| crystal | space group | case | method | result |
|---|---|---|---|---|
| Co2PtNiAlSi | I212121 | -1.5% equibiaxial strain in (100), other strain components zero | PET-OMAD-S (machine-learned potential) | energy relative to the unstrained structure 7.796 meV atom⁻¹; average of the two in-plane principal stresses (tension taken as positive) -6.514 GPa |
| Rb2TeO3 | P321 | (0001) biaxial strain, ε = -1.5% | r2SCAN | energy relative to the unstrained structure 1.933 meV atom⁻¹; average of the two in-plane principal stresses (tension taken as positive) -0.907 GPa |
| In2Ga3As2Sb3 | R3m | (10-10) biaxial strain, ε = +0.5% | PET-OMAD-S (machine-learned potential) | energy relative to the unstrained structure 0.383 meV atom⁻¹; average of the two in-plane principal stresses (tension taken as positive) 0.445 GPa |
| Ca4Bi2O | I4/mmm | +3% shear strain between [100] and [001] | r2SCAN | energy relative to the unstrained structure 2.114 meV atom⁻¹; tangential stress 0.853 GPa |